DFT results

Within r2SCAN+rVV10, the band of the Mo-O stretch of O bonded to Mo (the higher in wavenumber of 2 such; one mode per cell) at the reacting site after the step O-H* + O-MoO2Cl* → (O)2MoO2* + HCl (earlier: MoO2Cl2 binds at O-H and loses Cl as HCl) on a-InGaZnO4 (6.9 OH/nm²) (1.2 nm² supercell) (remark: one small patch, and a learned potential made the glass; the product may have lower forms) is found to have an average length of the stretching bonds of 1.693 Å and a Cartesian IFC between the bonded atoms in the bond direction of 49.1 eV/Å².
The band of the O-H stretch of weakly hydrogen-bonded OH bonded to Ge (one mode per cell) at the reacting site after the step O-H* + HfCl4 → O-HfCl3* + HCl on Ge(100)-(2×1) with coadsorbed OH and H (one pair per dimer, all OH along one edge of the dimer row) (1.3 nm² supercell) was studied in rev-vdW-DF2 (remark: the product may have lower forms), where its average length of the stretching bonds equals 0.983 Å.
Within rev-vdW-DF2, the band of the symmetric Pt-C stretch of CH3 bonded to Pt (one mode per cell) at the reacting site after the step Pt(MeCp)Me3 → C9H15Pt* + H* (Pt(MeCp)Me3 dissociates at a C-H bond of the ring's methyl) on (2×2)-O/Ru(0001), 0.25 ML in hcp hollow sites (1.0 nm² supercell) (remark: the product may have lower forms) is found to have an average length of the stretching bonds of 2.065 Å.
Within PBEsol, the band of the Si-O stretch of OH bonded to Si (4 modes per cell) at the reacting site after the step O-H* + MoO2Cl2 → O-MoO2Cl* + HCl on Si(111), with one OH on each top Si atom (1.2 nm² cell) (remark: an idealized termination; the product may have lower forms) is found to have an average length of the stretching bonds of 1.669 Å.
The band of the O-H stretch of OH bonded to Si (one mode per cell) at the reacting site after the step O-H* + HfCl4 → O-HfCl3* + HCl on β-Si3N4(0001) with 6.0 OH and 6.0 NH per nm² (1.5 nm² cell) was studied in HSE06-D3(BJ) (remark: the product may have lower forms), where its average length of the stretching bonds equals 0.959 Å.
The band of the antisymmetric C-H stretch of CH3 bonded to N (2 modes per cell) at the reacting site after the step SiMe3(NMe2) → SiMe3* + NMe2* on bare Rh(111) (1.0 nm² cell) was studied in r2SCAN+rVV10 (remark: the product may have lower forms), where its average length of the stretching bonds equals 1.098 Å and its Cartesian IFC between the bonded atoms in the bond direction equals 28.5 eV/Å².
Within r2SCAN+rVV10, the band of the Si-O stretch of OH bonded to Si (3 modes per cell) at the reacting site after the step Si-O-H* + HfCl4 → Si-O-HfCl3* + HCl (earlier: SiCl4 binds at O-H and loses Cl as HCl, then H2O replaces the grafted group's Cl with OH, releasing HCl (three times)) on Q³ α-cristobalite SiO2(101) surface (4.9 SiOH nm⁻²) (1.6 nm² supercell) (remark: the product may have lower forms) is found to have an average length of the stretching bonds of 1.627 Å, a Cartesian IFC between the bonded atoms in the bond direction of 26.3 eV/Å² and a contrib. of named motion to band of 72 %.
Within r2SCAN+rVV10, the band of the C-C stretch of CH3 bonded to C (2 modes per cell) at the reacting site after the step O-H* + AlEt3 → O-AlEt2* + C2H6 on hydroxylated monoclinic HfO2(-111) slab carrying 2.3 bridging and 2.3 terminal OH groups per square nanometer (1.3 nm² supercell) (remark: the product may have lower forms) is found to have an average length of the stretching bonds of 1.535 Å and a Cartesian IFC between the bonded atoms in the bond direction of 17.2 eV/Å².